Calculated properties

Within r2SCAN, an extra Ni atom in amorphous ZrO2 (charge +2, mean over cells' lowest sites) (remark: this method missed its lab check; a learned potential made the glass) is found to have a distance from Ni to its nearest atom of 1.98 Å.
Within binary-encounter-Bethe (BEB) theory on G0W0 levels//ωB97X-D3(BJ), gaseous LaCl3(PMe3) (name: trichloro(trimethylphosphine)lanthanum) (remark: not checked against measurements) is found to have a total electron-impact ionization cross section at 70 eV of 29.7 Å², a total electron-impact ionization cross section at 100 eV of 28.2 Å², a total electron-impact ionization cross section at 200 eV of 21.5 Å², a total electron-impact ionization cross section at 500 eV of 12.2 Å² and a total electron-impact ionization cross section at 1000 eV of 7.32 Å².
A Br atom occupying an O lattice site in Y3Al5O12 garnet (Δμ_i = 0 for all elements, relative to the elemental phases) was studied in HSE06 (remark: a lower state may be missing; not checked against measurements), where its formation energy with Fermi level in mid gap equals 5.62 eV, its most stable charge with Fermi level in mid gap equals 1 e, its formation energy with Fermi level at valence band top (charge +3) equals 0.93 eV, its formation energy with Fermi level at valence band top (charge +2) equals 1.46 eV, its formation energy with Fermi level at valence band top (charge +1) equals 2.48 eV and its formation energy with Fermi level at valence band top (charge 0) equals 8.40 eV.
Within r²SCAN ΔSCF, an In atom (neighbours O at 2.05, 2.18, 2.19, 2.24 and 2.56 Å; H at 1.79 Å; nearest metal Zn at 3.02 Å; 1.79 Å from the defect) at an O vacancy holding two H (charge 0; as two H on metals; the missing O was bonded to 4 In; nearest metals In at 1.9 Å, In at 2.1 Å, In at 2.4 Å, In at 2.6 Å and In at 3.4 Å) in amorphous ternary oxide containing indium and zinc in a mole ratio of 2 to 1 (remark: not checked against measurements; a learned potential made the glass) is found to have a core-level In 3d binding-energy shift (relative to its element's mean in the defect-free film) of -0.08 eV.
Within transition-state theory with Eckart tunneling on r²SCAN-D4//ωB97X-D3(BJ), the ligand-exchange pathway from NbI5 + TiCl4 to NbClI4 + TiCl3I in the gas phase (remark: not checked against measurements; overstated, as the saddle lies below the reactants) is found to have a log10 of the rate constant in cm³ molecule⁻¹ s⁻¹ (100 °C, high-pressure limit) of -17.8, a log10 of the rate constant in cm³ molecule⁻¹ s⁻¹ (200 °C, high-pressure limit) of -17.4, a log10 of the rate constant in cm³ molecule⁻¹ s⁻¹ (300 °C, high-pressure limit) of -17.1 and a log10 of the rate constant in cm³ molecule⁻¹ s⁻¹ (400 °C, high-pressure limit) of -16.9.
the reaction Rh(CH2CHCH2)3(g) + AlH(CH3)2(g) → RhAl(s) + 11/3 CH3CHCH2(g) was studied in r²SCAN+rVV10//rev-vdW-DF2 (remark: this method missed its lab check, putting depositions too far uphill), where its electronic reaction energy equals -4.14 eV, its reaction free energy with each gas at 1 bar (200 °C) equals -5.26 eV, its reaction free energy with each gas at 1 bar (300 °C) equals -5.51 eV and its reaction free energy with each gas at 1 bar (400 °C) equals -5.76 eV.
The complex formed by the In vacancy and a F atom occupying an O lattice site in bixbyite indium(III) oxide (at the In site with 6 O neighbors (average distance 2.19 Å), spin moment 1 μB in the +1 charge state and 0 μB in the 0 charge state) was studied in HISS (remark: one charge is never the lowest (negative U); such values missed their lab check), where its vertical photoionization energy (electron release from charge 0) equals 2.78 eV.
the reaction SiClI2* → SiClI* + I* on Sc/Si-terminated ScSi(010) (axes c < a < b) was studied in optB88-vdW//rev-vdW-DF2 (remark: not checked against measurements), where its reaction energy (each species adsorbed separately) equals -0.99 eV.